We ran DFT-r2SCAN on Sn substituting for In (site 4 of 4) in ScIn4N5 (Cm) (on 1 of 12 sublattice sites) and found that its length of lattice vector a is 11.66 Å, its unit-cell parameter b is 3.528 Å, its unit cell dimension c is 8.621 Å, its average distance from the dopant site to its 4 nearest neighbors is 2.095 Å and its relative change in mean atomic volume is 0.399 %.

When RuNi (P3m1) is calculated with DFT-r2SCAN, the length of lattice vector a is 2.639 Å, the unit cell dimension c is 12.13 Å, the D_calc is 10.88 g/cm3, the mean NN distance is 2.512 Å and the smallest interatomic separation is 2.462 Å.

We ran r2SCAN+D3(BJ) on Pt substituting for Pd in HfPd2Te6 (P-3m1) (on 1 of 8 sublattice sites) and found that its length of lattice vector a is 4.014 Å, its unit cell dimension c is 17.42 Å, its average distance from the dopant site to its 6 nearest neighbors is 2.682 Å and its relative change in mean atomic volume is 0.146 %.

We ran DFT-r2SCAN on Ge substituting for Si (next to 4 Ni, 2 Rh and 4 Si) in RhNiSi2 (P4mm) (on 1 of 16 sublattice sites) and found that its length of lattice vector a is 3.186 Å, its unit cell dimension c is 4.920 Å, its average distance from the dopant site to its 10 nearest neighbors is 2.577 Å and its relative change in mean atomic volume is 0.771 %.

When NbRu2Cu (P4/mmm) is calculated with DFT-r2SCAN, the length of lattice vector a is 3.936 Å and the unit cell dimension c is 3.612 Å.

We ran DFT-r2SCAN on Re substituting for Mn in MnAg3Se4 (I-42m) (1 in 4) and found that its length of lattice vector a is 6.032 Å, its unit cell dimension c is 11.16 Å, its average distance from the dopant site to its 4 nearest neighbors is 2.301 Å and its relative change in mean atomic volume is 0.834 %.

In experiments on PH4Br (P4/nmm), a = 6.042, c = 4.378 Å (tetragonal) and the density is 2.37 g/cm³ (tetragonal, powder, X-ray density). We ran HSE06+D3 on PH4Br (phosphonium bromide) (P4/nmm) and found that its length of lattice vector a is 6.004 Å, its unit cell dimension c is 4.355 Å, its D_calc is 2.431 g/cm3, its mean NN distance is 1.605 Å and its mean interlayer distance is 4.355 Å.

We ran DFT-r2SCAN on B substituting for N (site 3 of 3) in Hf3ZrN3 (R3m) (1 in 12) and found that its length of lattice vector a is 3.226 Å, its unit cell dimension c is 31.66 Å, its average distance from the dopant site to its 6 nearest neighbors is 2.313 Å and its relative change in mean atomic volume is 1.384 %.

We ran DFT-r2SCAN on InGa5N4As2 (Cm) and found that its length of lattice vector a is 13.00 Å, its unit-cell parameter b is 3.508 Å and its unit cell dimension c is 8.355 Å.

When Li substituting for Mg (next to 1 Cu, 9 Mg and 2 Y) in Mg11YCu (C2/m) (doped with 2.27% lithium) is calculated with DFT-r2SCAN, the length of lattice vector a is 5.735 Å, the unit-cell parameter b is 14.25 Å, the unit cell dimension c is 7.542 Å, the average distance from the dopant site to its 12 nearest neighbors is 3.115 Å and the relative change in mean atomic volume is -0.265 %.

We ran DFT-r2SCAN on Cs2InF5 (P4/mmm) and found that its length of lattice vector a is 6.664 Å and its unit cell dimension c is 4.247 Å.

We ran DFT-r2SCAN on ZrNi3Ge2 (P63/mmc) and found that its length of lattice vector a is 3.958 Å, its unit cell dimension c is 12.17 Å, its D_calc is 8.296 g/cm3, its mean NN distance is 2.431 Å and its smallest interatomic separation is 2.292 Å.

When W7Mo (P-4m2) is calculated with DFT-PBEsol, the length of lattice vector a is 5.036 Å and the unit cell dimension c is 5.014 Å.

We ran DFT-r2SCAN on Lu substituting for Nb in A15 Nb3Ir (doped with 4.17% lutetium) and found that its length of lattice vector a is 5.164 Å, its average distance from the dopant site to its 14 nearest neighbors is 3.033 Å and its relative change in mean atomic volume is 0.885 %.

When Br substituting for S (site 1 of 2) in Pb5S2SeTe2 (Imm2) (doped with 25% bromine) is calculated with DFT-r2SCAN, the length of lattice vector a is 4.506 Å, the unit-cell parameter b is 6.328 Å, the unit cell dimension c is 21.97 Å, the average distance from the dopant site to its 6 nearest neighbors is 3.300 Å and the relative change in mean atomic volume is 2.740 %.

When Ni substituting for Ru in VMnRuZn (F-43m) (1 in 8) is calculated with DFT-PBEsol (remark: doubtful), the length of lattice vector a is 5.851 Å, the average distance from the dopant site to its 8 nearest neighbors is 2.522 Å and the relative change in mean atomic volume is -0.924 %.

We ran DFT-HSE06 on Bi2InS4I (C2/m) and found that its length of lattice vector a is 12.75 Å, its unit-cell parameter b is 3.940 Å, its unit cell dimension c is 10.09 Å, its D_calc is 5.839 g/cm3, its mean NN distance is 2.717 Å and its cell angle beta (conventional cell) is 117.8 °.

When Cd4SSe2Te (Amm2) is calculated with DFT-r2SCAN, the length of lattice vector a is 4.370 Å, the unit-cell parameter b is 8.747 Å and the unit cell dimension c is 12.35 Å.

We ran DFT-r2SCAN on Sn substituting for Sb in Zr5Ga2Sb (Fmmm) (1 in 4) and found that its length of lattice vector a is 10.29 Å, its unit-cell parameter b is 10.30 Å, its unit cell dimension c is 12.63 Å, its average distance from the dopant site to its 10 nearest neighbors is 3.048 Å and its relative change in mean atomic volume is 0.250 %.

We ran DFT-r2SCAN on Zn substituting for B in Ag2AlBS4 (I-4) (on 1 of 5 sublattice sites) and found that its length of lattice vector a is 5.602 Å, its unit cell dimension c is 9.745 Å, its average distance from the dopant site to its 4 nearest neighbors is 2.292 Å and its relative change in mean atomic volume is 2.526 %.

When Ir substituting for Al in β-aluminum titanate (on 1 of 12 sublattice sites) is calculated with DFT-HSE06, the length of lattice vector a is 3.631 Å, the unit-cell parameter b is 9.363 Å, the unit cell dimension c is 9.639 Å, the average distance from the dopant site to its 6 nearest neighbors is 2.028 Å and the relative change in mean atomic volume is 1.389 %.

We ran DFT-HSE06 on Au substituting for Cu in wurtzite-stannite MgCu2SiSe4 (on 1 of 8 sublattice sites) and found that its length of lattice vector a is 7.997 Å, its unit-cell parameter b is 6.890 Å, its unit cell dimension c is 6.557 Å, its average distance from the dopant site to its 4 nearest neighbors is 2.686 Å and its relative change in mean atomic volume is 1.267 %.

We ran DFT-PBEsol on Mo4MnB2Si (Fmmm) (remark: not the ground state) and found that its length of lattice vector a is 8.300 Å, its unit-cell parameter b is 8.300 Å and its unit cell dimension c is 11.01 Å.

When Au substituting for Zn (next to 4 Ag and 8 Zn) in Ag4Zn5 (I4/mmm) (on 1 of 15 sublattice sites) is calculated with DFT-r2SCAN, the length of lattice vector a is 8.470 Å, the unit cell dimension c is 3.913 Å, the average distance from the dopant site to its 12 nearest neighbors is 2.784 Å and the relative change in mean atomic volume is 1.057 %.